First-principles data

| formula | space group | case | theory | remark | result |
|---|---|---|---|---|---|
| InPb (112̄0) surface | No. 166 | 3.5 Å thick | RPBE | - | density of states within about 0.2 eV of the Fermi energy 0.652 states/eV per atom |
| TaWO₄ (100) surface | No. 65 | 10.5 Å thick | PBE | doubtful | density of states within about 0.2 eV of the Fermi energy 0.460 states/eV per atom |
| MoPt₂ | No. 71 | - | r2SCAN+rVV10 | - | density of states within about 0.2 eV of the Fermi energy 0.576 states/eV per atom; mean Fermi velocity ⟨vF⟩ 5.662 10⁵ m/s |
| TiSeTe | No. 160 | free-standing 2D crystal, 5-layer stack | LDA | - | density of states within about 0.2 eV of the Fermi energy 0.570 states/eV per atom |
| CoCu | P-6m2 | (11-20) surface, 6.1 Å film | WC | - | density of states within about 0.2 eV of the Fermi energy 1.123 states/eV per atom; spin polarization near EF -71.81 %; largest local spin magnetic moment μ_spin 1.859 μB |
| Ag₂PdSn | No. 156 | - | r2SCAN | doubtful | density of states within about 0.2 eV of the Fermi energy 0.346 states/eV per atom; mean Fermi velocity ⟨vF⟩ 7.347 10⁵ m/s |
| Ta₂NbP₃ | - | (101̄0)-oriented slab, film thickness ca. 10 Å, Miller–Bravais indices {11-20} in the hexagonal parent, Zr substitution at the outermost Ta positions | PBEsol | - | density of states within about 0.2 eV of the Fermi energy 0.698 states/eV per atom |
| face-centered cubic titanium (110) surface | - | 14.3 Å thick | PBEsol | - | density of states within about 0.2 eV of the Fermi energy 1.610 states/eV per atom |
| TaNbRu2 | P4/mmm | (110) surface, 6.5 Å film | PBE | - | density of states within about 0.2 eV of the Fermi energy 0.917 states/eV per atom |
| bcc Fe | Im-3m | (110) surface, 4.0 Å film | PBEsol | - | density of states within about 0.2 eV of the Fermi energy 1.213 states/eV per atom; spin polarization near EF -56.24 %; largest local spin magnetic moment μ_spin 2.619 μB |
| Co₂NiSi₆ (100) surface | No. 71 | 5.7 Å thick | BLYP | - | density of states within about 0.2 eV of the Fermi energy 0.499 states/eV per atom |
| NiO | Fm-3m | (110) surface, 5.7 Å film | rev-vdW-DF2 | doubtful | density of states within about 0.2 eV of the Fermi energy 0.984 states/eV per atom |
| TaNb₃O₈ (010) surface | No. 65 | 3.5 Å thick | r2SCAN | - | density of states within about 0.2 eV of the Fermi energy 0.531 states/eV per atom |
| PdAuSn₂ (112̄0) surface | No. 164 | 4.2 Å thick | PBEsol | doubtful | density of states within about 0.2 eV of the Fermi energy 0.355 states/eV per atom |
| Bi2Te3-type In2Te3 | R-3m | sheet, 2 layers | PBE+D3(BJ) | doubtful | density of states within about 0.2 eV of the Fermi energy 0.346 states/eV per atom |
| RhCo2 | - | (001) film, about 12 Å thick ({110} on the underlying cubic axes), with Ru for the outermost Co | WC | - | density of states within about 0.2 eV of the Fermi energy 1.478 states/eV per atom; spin polarization near EF -10.50 %; largest local spin magnetic moment μ_spin 1.719 μB |
| IrAl₃ (112̄0) surface | No. 194 | 10.7 Å thick | LDA | - | density of states within about 0.2 eV of the Fermi energy 0.225 states/eV per atom |
| PtSeTe | No. 156 | - | PBEsol | - | density of states within about 0.2 eV of the Fermi energy 0.341 states/eV per atom |
| LuNi2Ge2 | I4/mmm | - | PBE | - | density of states within about 0.2 eV of the Fermi energy 0.648 states/eV per atom |
| TiGeSi | - | (001) film, about 9 Å thick (on the ordered crystal's own axes) | PBEsol | - | density of states within about 0.2 eV of the Fermi energy 0.805 states/eV per atom |
| CoAgAl₄ (112̄0) surface | No. 166 | 6.2 Å thick | PBE | - | density of states within about 0.2 eV of the Fermi energy 0.609 states/eV per atom |
| Mo₂Ga₅ (100) surface | No. 127 | 13.7 Å thick | LDA | - | density of states within about 0.2 eV of the Fermi energy 0.561 states/eV per atom |
| MnCoPtNi | - | (110)-oriented slab, film thickness ~8 Å, plane indexed on the ordered lattice, Fe replacing the outermost Mn atoms | r2SCAN | - | density of states within about 0.2 eV of the Fermi energy 0.724 states/eV per atom; spin polarization near EF -54.29 %; largest local spin magnetic moment μ_spin 3.568 μB |
| heazlewoodite (nickel subsulphide) | - | (101̄1) surface, 12.0 Å thick | revPBE | - | density of states within about 0.2 eV of the Fermi energy 0.578 states/eV per atom |